First-principles data

crystal	case	functional	result
gas-phase abstraction Co(tmeda)Cl2 + SiH3 → Co(tmeda)Cl + SiH3Cl	tmeda: tetramethylethylenediamine	ωB97X-D3(BJ)	partial atomic charge (Hirshfeld) on Co in product 1 -0.02 e; d(Si–Cl) of the new bond in the second product 2.05 Å; Mayer bond order of the new Si-Cl bond in the second product 1.13; net charge on Si in the second product from Hirshfeld population analysis 0.34 e
gas-phase abstraction Co(tmeda)Cl2 + H → Co(tmeda)Cl + HCl	tmeda: tetramethylethylenediamine	ωB97X-D3(BJ)	partial atomic charge (Hirshfeld) on Co in product 1 -0.02 e; d(H–Cl) of the new bond in the second product 1.28 Å; Mayer bond order of the new H-Cl bond in the second product 0.99